Formula & Functional & Remark & 0 K thermochemical threshold energy [eV] \\
\hline
the gas-phase dissociative ionization e⁻ + RuCpMe → RuCp + CH3⁺ + 2 e⁻ & r2SCAN-D4//ωB97X-D3(BJ) & not checked against measurements & 13.05 \\
gas-phase dissociative ionization e⁻ + GaCl2(NMe2) → GaCl2 + NMe2⁺ + 2 e⁻ & B2GP-PLYP-D3(BJ)//ωB97X-D3(BJ) & not checked against measurements; a ground state's spin is unsure; the ion is taken intact, though it has a lower isomer & 12.05 \\